- HfCu2Al (space group P63/mmc), (10-10) surface, 10.8 Å film: r2SCAN+SOC electron work function 3.87 eV
- Pt5In, (010) film, about 12 Å thick: BLYP electron work function 4.98 eV
- orthorhombic NiScMg (space group Cmcm), (001) slab, 9.4 Å thick film: PBEsol electron work function 3.57 eV
- orthorhombic In$_{2}$Y$_{3}$La (space group Pmc2$_{1}$), (110) slab, 4.7 Å thick film: HSE12 electron work function 3.43 eV
- YbAl3, (311) film, about 8 Å thick: LDA electron work function 3.70 eV
- tetragonal InRuSc (space group I4mm), (110) slab, 11.8 Å thick film: vdW-DF3-opt1 electron work function 4.32 eV
- tetragonal Zr$_{2}$Mn$_{2}$CGe$_{2}$ (space group I4/mmm), (100) slab, 5.7 Å thick film: HSE06 electron work function 3.86 eV
- Fe3Ga, (10-10) film, about 13 Å thick, with Ti for the outermost Fe: PBEsol (remark: doubtful) electron work function 4.28 eV
- orthorhombic PdScY (space group Pnma), (001) slab, 16.6 Å thick film: MS1 electron work function 2.75 eV
- hexagonal AgBaSi (space group P6$_{3}$/mmc), (11-20) slab, 4.4 Å thick film: HSE06 electron work function 2.86 eV
- tetragonal Ag$_{2}$ScY$_{3}$ (space group P4/mmm), (101) slab, 17.0 Å thick film: HSE06 electron work function 3.42 eV
- TiNiSi-type PtTiGe, (010) slab, 5.8 Å thick film: r2SCAN+SOC electron work function 4.56 eV
- monoclinic Bi$_{4}$AuPd (space group P2$_{1}$/c), (010) slab, 6.8 Å thick film: r2SCAN+SOC electron work function 4.14 eV
- Pt5Cu4 (space group I4/mmm), (100) surface, 16.1 Å film: r²SCAN electron work function 4.88 eV
- monoclinic In$_{3}$Ti$_{4}$Hf$_{2}$ (space group C2/m), (100) slab, 20.7 Å thick film: MS-B86bl electron work function 3.68 eV
- CuRuCaSi$_{2}$, (100)-oriented slab, ≈8 Å thick, Ca → Sr substitution at the outermost Ca sites: r²SCAN electron work function 3.58 eV
- orthorhombic Al$_{2}$Ti (space group Pmmn), (001) slab, 8.4 Å thick film: PBEsol electron work function 4.62 eV
- orthorhombic Ga$_{5}$Co$_{2}$La (space group Immm), (010) slab, 17.1 Å thick film: BEEF-vdW electron work function 4.20 eV
- monoclinic BiPdMg$_{4}$ (space group C2/c), (001) slab, 5.3 Å thick film: r²SCAN electron work function 3.92 eV
- tetragonal ScSrP (space group P4/nmm), (100) slab, 22.9 Å thick film: r2SCAN+SOC electron work function 3.15 eV
- LaCoBN (space group P4/nmm), (100) surface, 12.9 Å film: PBEsol electron work function 3.09 eV
- BiZrHfSb, (11-20)-oriented slab, ≈10 Å thick, Bi → As substitution at the outermost Bi sites: HSE06 electron work function 3.92 eV
- orthorhombic Cu$_{6}$NiPt$_{5}$ (space group Immm), (001) slab, 11.4 Å thick film: r²SCAN electron work function 5.20 eV
- Zr6PdSe2, (10-10) film, about 13 Å thick (on the ordered crystal's own axes): r²SCAN electron work function 3.62 eV
- tetragonal NiTaHf$_{2}$ (space group P4/mmm), (110) slab, 13.2 Å thick film: HSE06 electron work function 4.23 eV
- tetragonal SnZnTi$_{2}$ (space group I4/mmm), (100) slab, 6.0 Å thick film: r2SCAN+D3(BJ) electron work function 4.03 eV
- AuSnAs, (11-20) film, about 8 Å thick (on the ordered crystal's own axes), with Ag for the outermost Au: HSE06 electron work function 4.30 eV
- monoclinic Al$_{8}$Ir$_{2}$Ge (space group C2/m), (010) slab, 14.2 Å thick film: rev-vdW-DF2 electron work function 4.43 eV
- tetragonal Co$_{4}$Ir (space group I4/mmm), (001) slab, 8.5 Å thick film: LDA electron work function 4.35 eV
- La2Cu3Ga6 (space group P-62m), (10-10) surface, 6.6 Å film: HSE06 electron work function 3.09 eV
- Mg2Pd3Sn2 (space group R3m), (11-20) surface, 4.5 Å film: HSE06 electron work function 4.11 eV
- Ti$_{2}$ZrSe$_{6}$, neutral Se vacancy (V$_{\mathrm{Se}}$) (next to 1 Ti and 2 Zr) in a sheet, supercell of 27 atoms: r²SCAN electron work function 5.10 eV